| Compound | Case | Functional | Remark | Transition-state enthalpy at 298 K (relative to the separated reactants, singlet path, step 2 of 2) [kJ/mol] |
|---|---|---|---|---|
| oxidative addition step from Ru(dmbd)(CO)$_{2}$ and HCl to RuH(dmbd)Cl(CO)$_{2}$ (gas phase) | dmbd: 2,3-dimethylbutadiene | r2SCAN-D4//ωB97X-D3(BJ) | the same calculation in ωB97M-V missed its lab check on activation energies; part of the path wasn't followed, so the barrier may be higher; one step's saddle wasn't found in DFT | -37.0 |